Within r²SCAN, N on O's site next to a vacancy of O in β-Ga2O3 in C2/m (on the O site with 4 Ga neighbours at a mean 2.01 Å and the O site with 3 Ga neighbours at a mean 1.87 Å, net spin 1 μB at charge 0 and 0 μB at charge -1, in a metastable form at charge 0) (remark: one charge is never the lowest (negative U)) is found to have a configuration-coordinate difference ΔQ between the q = 0 and q = -1 equilibrium geometries of 3.23 amu^½ Å and a largest atom displacement on changing charge state, 0/-1 of 0.24 Å.
A defect pair of a Cl dopant on a C site and a Sc dopant on a Si site (Cl_C–Sc_Si) in 4H-SiC (4H polytype, charge 0, on the C site with 4 Si at 1.89 Å and the Si site with 4 C at 1.88 to 1.89 Å, atom: Cl with 3 Si at 2.23 to 2.65 Å and 1 Sc at 2.47 Å, part of the defect) was studied in PBEsol ΔSCF on r2SCAN geometries (remark: such values missed their lab check, which had only other elements), where its ΔEB(Cl 2p) relative to Cl_C (q = +3) equals -1.80 eV.